Computed values

bare Mo(110), Mo(CO)6 adsorbed on a full inhibitor layer of 3-hexyne (bound by hexyne → C6H9* + ½ H2; 3.3 per nm²), less one molecule per cell,, 1.54 nm² cell | optB88-vdW//r2SCAN+rVV10 (remark: not checked against measurements) | molecular ΔE_ads (negative for binding): -0.59 eV
clean ruthenium (0001) surface, bis(ethylcyclopentadienyl)ruthenium adsorbed on a full inhibitor layer of (3-aminopropyl)triethoxysilane (bound by APTES → SiC9H22NO3* + ½ H2; 1.3 per nm²), simulation cell cross-section 1.57 nm² | rev-vdW-DF2//r2SCAN+rVV10 (remark: not checked against measurements) | molecular ΔE_ads (negative for binding): -0.82 eV